Simulation summary

| crystal | space group | case | theory | result |
|---|---|---|---|---|
| Al$_{5}$W$_{3}$ | Pmmm | using the Ta$_{3}$Al$_{5}$ cell parameters | LAK | N(E) within ~0.2 eV of E$_{F}$ 0.634 states/eV per atom |
| Al$_{3}$C$_{5}$Hf$_{3}$ | P6$_{3}$/mmc | biaxially strained by -1% in the (10$\bar{1}$0) plane | PBE | N(E) within ~0.4 eV of E$_{F}$ 0.083 states/eV per atom; energy relative to the unstrained structure 3.411 meV atom⁻¹; average of the two in-plane principal stresses (tension taken as positive) -4.595 GPa |
| HfTe$_{4}$W | - | 2D sheet | PBE | WF 5.03 eV |
| AlB$_{2}$InN$_{4}$ | P3m1 | - | SevenNet-0 (machine-learned potential) | bulk elastic modulus 178 GPa |